[r²SCAN] InAsSe [P3m1], neutral point defect V_Se: change of the net moment by a vacancy = 0.00 μB
[r2SCAN+U] MoWO₄ [Cmmm]: formation energy = -2.11 eV/atom
[the study of adsorption in HSE06 (starting from r2SCAN's structures)] Ti₈N₅ (001) [P4̄m2]: adsorption energy of O by HSE06 = -2.955 eV
[r2SCAN+D4] HfMo2O8 [P-31c]: exfoliation energy = 28.3 meV/Å²
[r2SCANh] As₂Te₂S [P2₁/c]: formation energy = -0.06 eV/atom
[r2SCAN+rVV10] Hf₂ScSb [Cmcm]: volume = 22.7 Å³/atom
[r2SCAN+rVV10] Ba3IrIn [P21/c]: volume = 37.6 Å³/atom
[r2SCAN+U+rVV10] Fe₂HgO₄ (100) [Fd3̄m] (remark: may be polar): surface energy = 1.28 J/m2
[r²SCAN] Ni3Si2 [Cmcm]: root-mean-square Fermi velocity = 2.68 10⁵ m/s, plasma frequency along a = 1.72 eV, plasma frequency along b = 2.44 eV, plasma frequency along c = 2.45 eV
[r²SCAN] W₂Si (112) [I4/mcm]: surface energy = 2.63 J/m2
[r²SCAN] BiCaO₃ [P2₁/c]: density = 6.87 g/cm³, energy above competing phases = 20 meV/atom, cohesive energy = 4.57 eV/atom
[r2SCAN+rVV10] CoSn3 [Cmce]: magnetic moment = 0.00 μB/atom
[r2SCAN+rVV10] Cu₃Ni₂Li [R3̄m]: bulk modulus = 149 GPa
[G0W0 from r2SCAN] Y₃Si₆N₁₁ [P4bm]: calculated band gap by G0W0 = 4.80 eV
[r²SCAN] AlCo₂Tb₂ [Immm] (remark: 4f levels left out): calculated band gap = 0.00 eV
[BEEF-vdW, on RPBE's structures] Zr3BeO [Cmcm], (010) surface: adsorption energy of H by BEEF-vdW = -0.96 eV